First-principles data

With HSE06-D3(BJ) on r2SCAN+rVV10 geometries, we obtain for a parallel bilayer of MoSi2N4 in AbBcBbA AbBcBbA stacking (at +4% biaxial strain, sites lettered from the bottom, anions in capitals) (remark: not checked against measurements; sensitive to the layer spacing, which this method didn't relax) an energy relative to AbBcBbA BcCaCcB stacking of 106.67 meV per unit cell.